Si: the Si(001) surface with 1 C, 3 O and 2 H added, structure d3628c was studied in r2SCAN meta-GGA, where its energy difference ΔE with respect to the starting configuration equals -0.64 eV.

Within PBEsol, Ge: germanium with 2 O and 1 Si added, structure 54a214 is found to have an energy difference ΔE with respect to the starting configuration of -0.72 eV.

Within PBEsol, AlN: AlN with 1 C, 1 Sc and 3 H added, and 1 Al removed, structure 7ef8fc is found to have an energy difference ΔE with respect to the starting configuration of -0.37 eV.

HfO2: monoclinic HfO2 with 1 N and 1 H added, structure 43bf58 was studied in r2SCAN meta-GGA, where its energy difference ΔE with respect to the starting configuration equals -0.43 eV.

SiO2: α-quartz with 1 B and 2 N added, and 1 O and 1 Si removed, structure 080148 was studied in PBEsol, where its energy difference ΔE with respect to the starting configuration equals -1.61 eV.

C: diamond with 4 H added, in charge state −1, structure 2798c7 was studied in PBEsol, where its energy difference ΔE with respect to the starting configuration equals -6.03 eV.

Within PBEsol, BN: monolayer hexagonal BN with 1 B, 1 F and 1 O added, and 2 N removed, structure e18076 is found to have an energy difference ΔE with respect to the starting configuration of -0.36 eV.

Within PBEsol, GaN: GaN with 1 C and 1 O added, and 1 N removed, in charge state +2, structure e9d38c is found to have an energy difference ΔE with respect to the starting configuration of -4.56 eV.

Within PBEsol, SiC: 4H-SiC with 3 C and 1 O added, and 2 Si removed, structure a9df2a is found to have an energy difference ΔE with respect to the starting configuration of -6.21 eV.

WSe2: monolayer WSe2 with 2 O added and 1 Se removed, structure 367d80 was studied in PBEsol, where its energy difference ΔE with respect to the starting configuration equals 2.07 eV.

Within PBEsol, In2O3: In2O3 with 1 N, 2 O and 1 H added, structure b9160c is found to have an energy difference ΔE with respect to the starting configuration of -0.61 eV.

Within r2SCAN meta-GGA, InP: InP with 1 Mg, 1 P and 1 Zn added, and 2 In removed, in charge state −1, structure b64e3e is found to have an energy difference ΔE with respect to the starting configuration of -0.49 eV.

Within PBEsol, Al2O3: the α-Al2O3(0001) surface with 2 Al and 2 F added, and 1 O removed, structure 917408 is found to have an energy difference ΔE with respect to the starting configuration of 0.54 eV.

Within PBEsol, ZrO2: monoclinic ZrO2 with 2 C and 1 Y added, and 1 Zr removed, in charge state −1, structure aeeff2 is found to have an energy difference ΔE with respect to the starting configuration of -0.38 eV.

Within PBEsol, MoS2: monolayer MoS2 with 2 O and 2 H added, and 2 S removed, structure 6eaf90 is found to have an energy difference ΔE with respect to the starting configuration of -3.17 eV.